Calculated properties

With r2SCAN molecular dynamics, we obtain for one impact of a neutral 5 eV H atom on rearranged form of bare β-Si3N4(0001) (incident along the normal, aimed at a point 0.1 Å from the highest Si atom, on a line that passes 0.10 Å from Si 0.6 Å below the top and 1.66 Å from N at the top, slab at 0 K) (remark: not checked against measurements; one trajectory, not a mean) a KE of reflected H of 4.47 eV, a final-to-initial energy ratio of scattered H of 89.5 %, an outgoing angle of the reflected hydrogen atom with respect to the surface normal of 14 ° and a deflection angle of the reflected H from its incoming direction of 166 °.